DFT results

| compound | symmetry | experiment | functional | result |
|---|---|---|---|---|
| potassium thallium bromide (KTl₂Br₄) | P2/m, #10 | - | r2SCAN+rVV10 shifted to the HSE06 gap | static index of refraction (electronic only) 2.15; electronic part of the relative permittivity (ε_el) 4.62; refractive index n (λ = 589 nm) 2.20; Δn(λ → ∞) 0.151; double refraction for 589 nm light 0.185; E_onset (direct absorption, α = 1/μm) 0.84 eV |
| Si | P222₁, #17 | Si (Fd-3m): refractive index 3.42 (infrared); Si (cubic, Fd-3m): electronic permittivity 11.7 | r2SCAN shifted to the HSE06 gap | static index of refraction (electronic only) 3.41; electronic part of the relative permittivity (ε_el) 11.6; refractive index n (λ = 589 nm) 4.03; Δn(λ → ∞) 0.073; double refraction for 589 nm light 0.128; E_onset (direct absorption, α = 1/μm) 1.96 eV |
| lithium titanium iridium silicide (LiTiIrSi) | F4̄3m, #216 | - | r2SCAN shifted to the HSE06 gap | static index of refraction (electronic only) 3.86; electronic part of the relative permittivity (ε_el) 14.9; refractive index n (λ = 589 nm) 4.64; E_onset (direct absorption, α = 1/μm) 2.42 eV; computed offset of the absorption onset above the band gap 0.60 eV; E_onset (direct absorption, α = 10/μm) 2.44 eV |
| PdAsS | Pbcn, #60 | - | r2SCAN+rVV10 shifted to the HSE06 gap | static index of refraction (electronic only) 3.46; electronic part of the relative permittivity (ε_el) 12.0; refractive index n (λ = 589 nm) 4.36; Δn(λ → ∞) 0.690; double refraction for 589 nm light 1.085; E_onset (direct absorption, α = 1/μm) 1.74 eV |
| zinc vanadium oxide (Zn₂V₄O₉) | P1̄, #2 | - | r2SCAN+U shifted to the HSE06 gap | static index of refraction (electronic only) 3.20; electronic part of the relative permittivity (ε_el) 10.3; refractive index n (λ = 589 nm) 1.98; Δn(λ → ∞) 0.859; double refraction for 589 nm light 0.646; E_onset (direct absorption, α = 1/μm) 0.70 eV |
| potassium molybdenum oxide (KMo₅O₁₃) | P2₁, #4 | - | r2SCAN+U shifted to the HSE06 gap | static index of refraction (electronic only) 3.06; electronic part of the relative permittivity (ε_el) 9.38; refractive index n (λ = 589 nm) 2.55; Δn(λ → ∞) 0.573; double refraction for 589 nm light 0.280; E_onset (direct absorption, α = 1/μm) 0.77 eV |
| lithium magnesium protactinium sulfide (LiMgPaS₄) | Imma, #74 | - | r2SCAN shifted to the HSE06 gap | static index of refraction (electronic only) 2.31; electronic part of the relative permittivity (ε_el) 5.34; refractive index n (λ = 589 nm) 2.45; Δn(λ → ∞) 0.176; double refraction for 589 nm light 0.210; Abbe number 11 |
| KPr(SeO4)2 | P21/c | - | r2SCAN shifted to the HSE06 gap | static index of refraction (electronic only) 1.73; electronic part of the relative permittivity (ε_el) 2.98; refractive index n (λ = 589 nm) 1.75; Δn(λ → ∞) 0.055; double refraction for 589 nm light 0.057; Abbe number 53 |
| sodium titanium fluoride (Na₂TiF₆) | P321, #150 | refractive index 1.419 (at 589 nm, middle principal value) | r2SCAN shifted to the HSE06 gap | static index of refraction (electronic only) 1.46; electronic part of the relative permittivity (ε_el) 2.13; refractive index n (λ = 589 nm) 1.47; Δn(λ → ∞) 0.008; double refraction for 589 nm light 0.008; Abbe number 52 |
| Ag₂NiAlF₇ weberite | - | - | r2SCAN+U shifted to the HSE06 gap | static index of refraction (electronic only) 1.56; electronic part of the relative permittivity (ε_el) 2.43; refractive index n (λ = 589 nm) 1.57; Δn(λ → ∞) 0.003; double refraction for 589 nm light 0.003; Abbe number 65 |
| K2AuInCl6 | P1 | - | r2SCAN+rVV10 shifted to the HSE06 gap | static index of refraction (electronic only) 1.78; electronic part of the relative permittivity (ε_el) 3.16; refractive index n (λ = 589 nm) 1.81; Δn(λ → ∞) 0.105; double refraction for 589 nm light 0.113; Abbe number 30 |
| MgHg(SeO₄)₂ | C2/m, #12 | - | r2SCAN shifted to the HSE06 gap | static index of refraction (electronic only) 1.78; electronic part of the relative permittivity (ε_el) 3.17; refractive index n (λ = 589 nm) 1.81; Δn(λ → ∞) 0.059; double refraction for 589 nm light 0.064; Abbe number 38 |